DFT results

FrKTe in #62 | r2SCAN+rVV10 | average net Bader charge per Fr atom 0.72 e | average net Bader charge per K atom 0.77 e | average net Bader charge per Te atom -1.49 e
ScInTe3 in Cmc21 | r2SCAN+rVV10 | average net Bader charge per Sc atom 1.71 e | average net Bader charge per In atom 0.80 e | average net Bader charge per Te atom -0.83 e
In4MgRh in #51 | r2SCAN | orbital-resolved DOS at E_F for Rh 4d (eV⁻¹ per Rh atom) 0.33 | orbital-resolved DOS at E_F for In 5s (eV⁻¹ per In atom) 0.055 | orbital-resolved DOS at E_F for In 5p (eV⁻¹ per In atom) 0.24
C12H9ClMnN8 in #2 | r2SCAN+rVV10 | H 1s electron count per atom (filled states) 0.6 | occupied H 1s band center relative to the valence band maximum -7.14 eV | Cl 3p electron count per atom (filled states) 5.1 | occupied Cl 3p band center relative to the valence band maximum -4.37 eV
CeTe2Tl in #166 | r2SCAN+rVV10 | electron effective mass in the ab plane 10 m₀ | electron effective mass along c 38 m₀
Fr2GeOS2 in #12 | r2SCAN+rVV10 | mean Bader atomic volume of francium 43.4 Å³ | mean Bader atomic volume of germanium 11.4 Å³ | mean Bader atomic volume of oxygen 19.0 Å³ | mean Bader atomic volume of sulfur 37.0 Å³
Mn3P2Sc in #12 | r2SCAN | Sc 3d electron count per atom (filled states) 2.0 | normalized first moment of the occupied Sc 3d projected density of states about E_F -2.50 eV | Mn 3d electron count per atom (filled states) 5.9 | normalized first moment of the occupied Mn 3d projected density of states about E_F -2.41 eV | P 3p electron count per atom (filled states) 3.9 | normalized first moment of the occupied P 3p projected density of states about E_F -4.86 eV
BeTe (beryllium telluride) in #164 | r2SCAN+rVV10 | basal-plane hole effective mass 0.48 m₀ | hole effective mass along c 2.6 m₀